## interstitial hydrogen in amorphous InGaZnO4 quenched at 3 K/ps, sample #6 (168 atoms), Fermi level at the CBM, relative to ½H2
DD-PBE0 results
remark: a learned potential made the glass; the activation energy is too high, to judge by measurements
formation energy of the most stable site plus percolation barrier for migration, charge +1: 0.76 eV